Computed values

HSE06 gives an Au_Si center in alpha-quartz SiO₂ (charge -2, spin 1/2, about C1 symmetry, nucleus: O with 1 Si at 1.56 Å and 1 Au at 2.22 Å, 2.22 Å from the atom with the most spin) a ¹⁷O principal hyperfine coupling constant (smallest in magnitude) of -58.8 MHz, a ¹⁷O principal hyperfine coupling constant (middle by magnitude) of -58.9 MHz, a principal component of A(¹⁷O) with the largest absolute value of -134 MHz and an A_iso^core(¹⁷O) of 20.2 MHz.

CCSD(T)//ωB97X-D3(BJ) predicts that dissociative electron attachment to gas-phase COF₂ yielding CF₂⁻ + O (remark: not checked against measurements) has a thermochemical threshold E_th(0 K) of 6.56 eV.

transition-state theory on r2SCAN+rVV10 with PBEsol's prefactor predicts that a single Mo adatom on the Rh(110) surface (remark: this method missed its lab check on barriers; the adatom is metastable, as it's lower once it enters or rearranges the surface; the slab's magnetism may be an artefact; the prefactor is assumed, and may be tenfold off) has a surface exchange rate per path for the adatom at 25 °C of 2.9e+06 s⁻¹, a surface exchange rate per path for the adatom at 100 °C of 4.4e+07 s⁻¹, a surface exchange rate per path for the adatom at 250 °C of 9.4e+08 s⁻¹ and a surface exchange rate per path for the adatom at 400 °C of 5.2e+09 s⁻¹.

a mean-field microkinetic model on r2SCAN+rVV10//rev-vdW-DF2 (worse than guessing on published processes) gives two-step (AB) thermal ALD of Mo on single-crystal Mo(321), A = MoCl₅, B = H₂O (doses: 10 Pa for 2 s then 100 Pa for 10 s, with 5 s purges) (remark: this model missed its lab check; every site acts as a step edge in the model; saturation is unsure, as dense layers rebuild the surface; no growth of Mo, with solid MoCl2 favoured; that may be false, as this functional puts deposition too far uphill) a net Mo GPC at 200 °C of 0.00 atoms/nm², a net Mo GPC at 300 °C of 0.00 atoms/nm² and a net Mo GPC at 400 °C of 0.00 atoms/nm².

LAK on r2SCAN geometries predicts that an O atom (bonded to 2 In and 1 Ga; 2.71 Å from the defect) at interstitial H (charge -1; as H on metal; nearest metals In at 1.7 Å, In at 2.1 Å, In at 3.1 Å, In at 3.5 Å and Ga at 4.0 Å) in a-InGaZnO (In:Ga:Zn = 3:1:1) (remark: such values missed their lab check; a learned potential made the glass; usually not the lowest form at this charge; includes a lasting rearrangement of the glass) has a ¹⁷O quadrupolar coupling constant C_Q of 5.61 MHz.

r2SCAN+rVV10 predicts that single Ti atom on freestanding 1H-WSe₂ monolayer with one Se vacancy in the top Se layer (at its adsorption site for approach from above) (remark: this method missed its lab check) has a Δz from the sheet mid-plane (positive upward) of 1.88 Å.

scalar-relativistic r2SCAN predicts that the isolated neutral Zn–Au diatomic system (classical trajectories on the repulsive branch of the lowest potential curve found, at the stated c.m. energy) (remark: not checked against measurements) has a momentum-transfer cross section at 100 eV of 4.65 Å², a momentum-transfer cross section at 300 eV of 2.99 Å², a momentum-transfer cross section at 1000 eV of 1.69 Å² and a momentum-transfer cross section at 3000 eV of 0.947 Å².

DD-r2SCAN gives Al_Zr-Va_O in ordered Hf₀.₅Zr₀.₅O₂ (Pc) (alloy with ordered site occupancies, energetically preferred defect structure taken separately for each charge) (remark: not checked against measurements) a relaxation volume (charge state +1, electron reservoir at the VBM) of -0.8 Å³, a relaxation volume of the defect with charge +1, electron chemical potential at the CBM of 1.3 Å³, a dE_f/dε_∥ ((001) biaxial strain, tension positive, charge state +1, E_F = E_VBM) of 39 meV/% and a strain derivative of the defect formation energy under uniaxial tension along [100], charge state +1, Fermi level at the VBM of -13 meV/%.

HSE06 on r2SCAN geometries gives an O atom (bonded to 3 Ga; 3.49 Å from the defect) at an O vacancy (charge +2; the missing O was bonded to 3 Ga; nearest metals Ga at 1.7 Å, Ga at 2.0 Å, Ga at 2.0 Å, Ga at 3.0 Å and Ga at 3.5 Å) in amorphous Ga₂O₃ (remark: such values missed their lab check; a learned potential made the glass; includes a lasting rearrangement of the glass) a ¹⁷O quadrupolar coupling constant C_Q of 5.98 MHz.

HSE06-D3(BJ)//r2SCAN+rVV10 predicts that the reaction GeH4(g) → GeH3* + H* (dissociative adsorption) at the two atoms of one dimer (bare Si and bare Si) on clean Si(001)-2×1, strained by −3.0% in its plane (2.22 nm² cell) (remark: not checked against measurements) has an adsorption energy of the reactant before it reacts (negative values mean binding) of -0.57 eV and a product energy referenced to the separated reactants of -2.42 eV.

PBE0-D3(BJ)//ωB97X-D3(BJ) predicts that gaseous YOF (name: fluorooxoyttrium) (remark: not checked against measurements) has a vertical ionization energy of 9.02 eV, an adiabatic ionisation energy of 8.45 eV, a vertical electron affinity of 1.20 eV, an electron affinity E(optimized neutral) − E(optimized anion) of 1.24 eV and an E(neutral) − E(anion) at the anion's equilibrium geometry of 1.32 eV.

LAK on r2SCAN geometries gives bulk GaAs (F-43m) in which 1.56% of the arsenic sites are occupied by carbon (impurity density 3.4×10²⁰ cm⁻³) (neutral dopants arranged periodically, fixed undoped r2SCAN cell, without spin-orbit interaction) (remark: the same calculation in HSE06 missed its lab check) a ΔE_BM (pristine host, rigid-band model, equal hole density) of 0.281 eV, a m_opt (pristine host, rigid-band model, equal hole density) of 0.410 mₑ and an unscreened plasma frequency ħω_p (rigid-band model of the undoped host, same hole density) of 1.07 eV.

rev-vdW-DF2//r2SCAN+rVV10 gives the reaction O-H* + Mo(NMe2)4 → O-Mo(NMe2)3* + HNMe2 (Mo(NMe2)4 = tetrakis(dimethylamido)molybdenum) on H/O/TiN(111) with a full O layer on the next-layer N sites and an H:O ratio of 1:3, H sitting on O (0.93 nm² of surface per supercell) (remark: r2SCAN+rVV10 missed its lab check on barriers; from a constrained structure, not a true saddle) an energy of the transition state with respect to the separated reactants of -0.85 eV.

r2SCAN+rVV10 predicts that ZrCp(NMe2)3 adsorbed on bare W(110) (undissociated, 0.88 molecules/nm²) has a surface preparation energy (distortion to the adsorption geometry) of 0.57 eV, a deformation energy of the adsorbate of 1.88 eV, an interaction energy of the deformed adsorbate and surface of -6.27 eV and a non-local van der Waals contribution to the adsorption energy of -1.49 eV.

transition-state theory with Eckart tunneling on ωB97M-V//ωB97X-D3(BJ) predicts that the gas-phase protolysis SiH2I2 + N2H4 → SiH2INHNH2 + HI (remark: this method missed its lab check on rates) has a decadic logarithm of the reaction rate constant in cm³ per molecule per second at 100 °C in the high-pressure limit of -15.7, a decadic logarithm of the reaction rate constant in cm³ per molecule per second at 200 °C in the high-pressure limit of -15.4, a decadic logarithm of the reaction rate constant in cm³ per molecule per second at 300 °C in the high-pressure limit of -15.3 and a decadic logarithm of the reaction rate constant in cm³ per molecule per second at 400 °C in the high-pressure limit of -15.1.

r2SCAN on r2SCAN+rVV10 geometries predicts that a C atom (bonded to 3 H and Si; one of 3 alike) of intact adsorbed SiHMe3 on surface-hydroxylated m-HfO₂(-111) (2.3 OH_t and 2.3 OH_br per nm²) (adsorbed at an areal density of 0.76/nm²) has a ground-state q_Bader(C) of -0.75 e, a Bader charge of C with the core hole (hole charge included) of -1.41 e, an adsorbate's uptake of Bader electrons in response to core ionisation (overstates the charge transfer) of 0.08 and a highest minus lowest initial-state C 1s core-level shift (CLS) among like atoms of 0.19 eV.

HSE06 (relaxed in HSE06) predicts that nitrogen substituting for oxygen in amorphous indium zinc oxide with In:Zn = 5:1 (at an O site originally bonded to Zn at 2.04 Å, In at 2.27 Å, In at 2.32 Å, In at 2.43 Å, In at 2.53 Å) (remark: a learned potential made the glass; not checked against measurements, and a related check on crystals missed; one site in one model) has a defect correlation energy U_eff of -0.27 eV.

rev-vdW-DF2 predicts that the reaction Ir(cod)(Cp)* → Ir(Cp)* + cod* on Ir(111) (cod: 1,5-cyclooctadiene) (remark: this method missed its lab check; DFT didn't follow the whole path) has an activation barrier relative to the adsorbed reactant of 1.73 eV and an E_TS relative to the gas-phase reactant of 0.51 eV.

LAK on r2SCAN geometries gives a Ga atom (bonded to 4 O; to 5 O without the defect; 2.38 Å from the defect) at an O vacancy (charge 0; the missing O was bonded to 1 In and 2 Ga; nearest metals Ga at 1.7 Å, In at 1.9 Å, Ga at 2.4 Å, In at 3.3 Å and Ga at 3.4 Å) in a-InGaZnO₄ cooled at a rate of 3 × 10¹² K/s (remark: such values missed their lab check; a learned potential made the glass) a ⁷¹Ga NMR quadrupolar coupling parameter C_Q of -22.5 MHz.

rev-vdW-DF2 gives CH₃N(CH)CH₂/Ni(111) a net adsorbate charge (Bader partitioning of the electron density) of -0.36 e, a ΔΦ upon adsorption (1 adsorbate per 0.85 nm²) of -1.21 eV and a largest harmonic frequency of the adsorbed species of 3039 1/cm.

HSE06 predicts that Si on Al's site next to a vacancy of O in alpha-Al2O3 (R-3c) (charge 0, spin 1/2, about C1 symmetry, nucleus: O with 1 Si at 1.81 Å and 3 Al at 1.88 to 1.98 Å, 1.81 Å from the atom with the most spin) (remark: this charge is never the stable one) has a spin-up minus spin-down p occupation in the atom's PAW sphere of 0.024 electrons.

DD-PBE0 on HSE06 geometries predicts that P_C-Va_C in 4H-SiC (4H polytype, charge 0, spin 1/2, on the hexagonal site of C and the quasi-cubic site of C, about Cs symmetry, nucleus: C with 4 Si at 1.87 to 1.95 Å, 3.58 Å from the atom with the most spin, mean of 2 alike) (remark: this charge is never the stable one) has an isotropic ¹³C hyperfine coupling constant of 21.9 MHz, a dipolar ¹³C hyperfine coupling constant T (A∥ = a_iso + 2T) of 3.20 MHz and a spin density integrated over the atom's Voronoi cell of 0.032 electrons.

r2SCAN-D4//ωB97X-D3(BJ) predicts that the gas-phase dissociative ionization e⁻ + Hf(NHMe)(OMe)3 → Hf(OMe)3 + NHMe⁺ (rearranged) + 2 e⁻ (remark: not checked against measurements) has a thermochemical threshold E_th(0 K) of 10.11 eV.

r2SCAN-D4//ωB97X-D3(BJ) predicts that the gas-phase dissociative electron attachment e⁻ + AlMe2(SiMe3) → AlMe2⁻ + SiMe3 (remark: not checked against measurements) has a thermochemical threshold E_th(0 K) of 1.98 eV.

ωB97M-V//ωB97X-D3(BJ) predicts that the dissociative (e,2e) reaction of gas-phase CCl₃O leading to neutral CCl₃ and the O⁺ ion (parent molecule: trichloromethoxy radical) (remark: not checked against measurements; unsure, as CCSD(T) disagrees) has a thermochemical threshold E_th(0 K) of 17.48 eV.

r2SCAN + defect scattering theory predicts that an Oᵢ center in Pt₂Si (I4/mmm) (remark: not checked against measurements; spin-orbit coupling would change it) has an orientationally averaged specific residual resistivity (dilute limit) of 15.0 μΩ cm per at.%, a dρ_0,a/dc (c → 0) of 17.2 μΩ cm per at.% and a c-axis residual resistivity per atomic percent in the dilute limit of 10.8 μΩ cm per at.%.

r2SCAN+rVV10 gives the reaction H* + H* → H2(g) (recombinative desorption) at two bonded surface atoms (Ge-H and Sn-H) on Ge(110)-H surface (slab model with a 1.36 nm² lateral cell) (remark: not checked against measurements; the surface rearranged as it relaxed) a ΔE_rxn (separated products) of 0.96 eV, a ΔE_r to the adsorbed product state, prior to desorption of 0.92 eV and a desorption energy of the gaseous product of 0.05 eV.

r2SCAN gives N₂ as a molecular interstitial in an amorphous oxide with cation composition In:Zn = 1:3 (site beside a cavity, molecular N₂ when q = 0, metal-bonded through only one N, N–Zn bond length 2.50 Å, n-type limit with E_F at the CBM, vs. N₂ gas) (remark: a learned potential made the glass; not checked against measurements; without dispersion; one site in one model) a formation energy at charge 0 of 1.03 eV.

harmonic transition-state theory on rev-vdW-DF2 predicts that CH₃NC(CH₃)NCH(a) → CH₃NC(CH₃)N(a) + CH(a) at the Al-terminated RuAl(100) surface (remark: this method missed its lab check on barriers) has a log10 of the rate constant of the forward reaction in s⁻¹ at 200 °C of 3.1, a log10 of the rate constant of the forward reaction in s⁻¹ at 300 °C of 5.0 and a log10 of the rate constant of the forward reaction in s⁻¹ at 400 °C of 6.3.

harmonic transition-state theory on r2SCAN+rVV10//rev-vdW-DF2 predicts that the decomposition of surface-bound CH₂CHCH₂ to surface-bound CH₂CHCH and hydrogen adatom on Ru(0001) (remark: the same calculation in rev-vdW-DF2 missed its lab check on barriers) has a log10 of the rate constant of the forward reaction in s⁻¹ at 200 °C of 11.1, a log10 of the rate constant of the forward reaction in s⁻¹ at 300 °C of 11.4, a log10 of the rate constant of the forward reaction in s⁻¹ at 400 °C of 11.7 and a lg(k_rev/s⁻¹) at 300 °C, site-normalised, unit coverages of 7.3.

HSE06 on r2SCAN geometries predicts that a Ga atom (bonded to 4 O; 3.84 Å from the defect) at interstitial H (charge -1; as a hydroxyl; nearest metals In at 2.5 Å, In at 2.7 Å, In at 2.7 Å, In at 2.7 Å and In at 2.8 Å) in a-InGaO (In:Ga = 3:1) (remark: such values missed their lab check; a learned potential made the glass; it may ionize in a larger cell; metals trap two of the electrons, and in HSE06 such forms are almost never as stable as charge +1) has a ⁷¹Ga NMR quadrupolar coupling parameter C_Q of 19.2 MHz.

transition-state theory with Eckart tunneling on ωB97M-V//ωB97X-D3(BJ) predicts that TaF₅ + SiH₂Cl₂ → Ta(SiHCl₂)F₄ + HF (silylation, gas phase) (remark: not checked against measurements) has a decadic logarithm of the reaction rate constant in cm³ per molecule per second at 100 °C in the high-pressure limit of -39.5, a decadic logarithm of the reaction rate constant in cm³ per molecule per second at 200 °C in the high-pressure limit of -34.2, a decadic logarithm of the reaction rate constant in cm³ per molecule per second at 300 °C in the high-pressure limit of -30.7 and a decadic logarithm of the reaction rate constant in cm³ per molecule per second at 400 °C in the high-pressure limit of -28.2.